[DFT (PBE)] Al3Ga4P7 (R3m), (0001) in-plane biaxial strain of +2%: strain perpendicular to the (0001) plane = -0.896 %